DFT results

Q: What does B2GP-PLYP-D3(BJ)//ωB97X-D3(BJ) give for the gas-phase dissociative electron attachment e⁻ + Mo(NtBu)Me2 → Mo(NtBu)Me⁻ + CH3 (remark: not checked against measurements; spin-contaminated)?
A: The thermochemical threshold energy at 0 K is 1.81 eV.

Q: What does r2SCAN-D4//ωB97X-D3(BJ) give for the gas-phase dissociative ionization e⁻ + TaCl(NMe2) → Ta(NMe2) + Cl⁺ + 2 e⁻ (remark: not checked against measurements; a ground state's spin is unsure)?
A: The thermochemical threshold energy at 0 K is 18.21 eV.

Task: estimate the PBE0-D3(BJ)//ωB97X-D3(BJ) result for the gas-phase dissociative ionization e⁻ + GeH3(OSiMe3) → GeH2(OSiMe3)⁺ + H + 2 e⁻ (remark: not checked against measurements).
Answer: thermochemical threshold energy at 0 K 10.41 eV

Q: What does r2SCAN-D4//ωB97X-D3(BJ) give for the gas-phase dissociative ionization e⁻ + Ni(CO)3(SMe2) → Ni(CO)2(SMe2) + CO⁺ + 2 e⁻ (remark: not checked against measurements)?
A: The thermochemical threshold energy at 0 K is 15.21 eV.

Task: estimate the B2GP-PLYP-D3(BJ)//ωB97X-D3(BJ) result for the gas-phase dissociative electron attachment e⁻ + SH(NEt2) → S(NEt2)⁻ + H (remark: not checked against measurements).
Answer: thermochemical threshold energy at 0 K 1.60 eV

Task: estimate the PBE0-D3(BJ)//ωB97X-D3(BJ) result for dissociative electron attachment to gas-phase AlFCl2 yielding AlCl2⁻ + F (remark: not checked against measurements).
Answer: thermochemical threshold energy at 0 K 4.09 eV

Q: What does CCSD(T)//ωB97X-D3(BJ) give for F⁺ fragment ion production via e⁻ + CF$_{3}$I → CF$_{2}$I + F⁺ + 2e⁻ in the gas phase?
A: The thermochemical threshold energy at 0 K is 22.45 eV.

Q: What does PBE0-D3(BJ)//ωB97X-D3(BJ) give for Br⁺ fragment ion production via e⁻ + BClBr$_{2}$ → BClBr + Br⁺ + 2e⁻ in the gas phase (remark: not checked against measurements)?
A: The thermochemical threshold energy at 0 K is 15.96 eV.

Task: estimate the r2SCAN-D4//ωB97X-D3(BJ) result for the GeH$_{2}$⁺ (weakly bound cluster of fragments) + NH$_{2}$ + 2e⁻ product channel of electron collisions with GeH$_{2}$(NH$_{2}$) in the gas phase (remark: not checked against measurements).
Answer: thermochemical threshold energy at 0 K 11.54 eV

Q: What does PBE0-D3(BJ)//ωB97X-D3(BJ) give for the gas-phase dissociative electron attachment e⁻ + AsCl2(NEt2) → AsCl2 + NEt2⁻ (remark: not checked against measurements)?
A: The thermochemical threshold energy at 0 K is 1.85 eV.

Task: estimate the r2SCAN-D4//ωB97X-D3(BJ) result for electron-impact ion-pair formation from gas-phase MoOS giving MoO⁺ and S⁻ (remark: not checked against measurements; a ground state's spin is unsure).
Answer: thermochemical threshold energy at 0 K 10.46 eV

Task: estimate the r2SCAN-D4//ωB97X-D3(BJ) result for the electron-attachment-induced cleavage of vapor-phase RuH$_{2}$(CO) into neutral RuH(CO) and the atomic hydrogen anion (remark: not checked against measurements).
Answer: thermochemical threshold energy at 0 K 2.25 eV